[optB86b-vdW] 5-layer stack of WS2 in AbA CaC BcB CaC AbA stacking, stacking sequence read from the bottom up, capital letters denote anions (remark: not checked against measurements): unit-cell parameter frozen at the single-layer value = 3.168 Å, interlayer binding energy per unit area per interface = 25.10 meV/Å^2, potential step ΔV (upper minus lower vacuum) = 0.0 mV, out-of-plane 2D polarisation (positive upwards) = 0.000 pC/m